Computed values

According to PET-OMat-S (machine-learned potential), Ag1 Ti1 Zr1 (I4mm) (uniaxial strain ∥ [100]: +2%, transverse dimensions constant) has a lowest optical phonon at the zone centre (negative if imaginary) of 110.7 cm⁻¹.
Experimentally, unstrained SiC (6H, P63mc) has an electronic permittivity of 6.52. Experimentally, unstrained SiC (α, 6H, P63mc) has a refractive index of 2.67. At the r²SCAN level, 6H-SiC (P63mc) (+3% biaxial strain in the (11-20) plane, other dimensions held) shows a lowest optical phonon at the zone centre (negative if imaginary) of 143.2 cm⁻¹, a mean electronic relative permittivity of 6.793 and a long-wavelength refractive index (mean over directions) of 2.606.